DFT results

* Rb4CuCd3F12 [I4/mmm]: r2SCAN shifted to the HSE06 gap refractive index n (λ → ∞) 1.48, high-frequency relative permittivity 2.18, n(589 nm) 1.49, birefringence in the long-wavelength limit 0.007, optical anisotropy Δn (589 nm) 0.007, V-number 86
* SrCuNiF6 [C2]: r2SCAN+U volume 14.0 Å³/atom
* Hf$_{2}$V$_{3}$Cr [R$\bar{3}$m]: DFT-r2SCAN ρλ figure of merit along the worst transport axis 12.4 ×10⁻¹⁶ Ω m², transport spin polarisation -6 %
* Zr2OsPtBi2 [I-42d]: DFT-r2SCAN calculated energy band gap 0.37 eV
* Ba$_{2}$Bi$_{2}$Se$_{5}$ [Ima2]: r2SCAN+rVV10 Ba 5p orbital occupancy per atom 6.0, barium 5p band centre (filled states only, valence band top at zero) -12.89 eV, Bi 6s orbital occupancy per atom 1.9, bismuth 6s band centre (filled states only, valence band top at zero) -10.52 eV, Bi 6p orbital occupancy per atom 2.4, Se 4p orbital occupancy per atom 4.9
* V$_{4}$CrRu [Cmmm]: DFT-r2SCAN free-carrier plasma energy without interband screening 5.40 eV, minimum Drude plasma frequency over polarization directions 4.84 eV, lowest plasmon energy 10.65 eV, solar absorptivity of the opaque material 36 %, visible light transmittance of a 10 nm film 11 %, bandwidth of hyperbolic dispersion 0.00 eV
* Na$_{4}$PdIn$_{3}$O$_{8}$ [C2/m]: DFT-HSE06 calculated energy band gap 2.21 eV
* AgPdInF$_{6}$ [P4$_{2}$nm]: r2SCAN shifted to the HSE06 gap n$_{⊥c}$ (λ = 589 nm) 1.72, refractive index for 589 nm light polarised parallel to the c-axis 1.73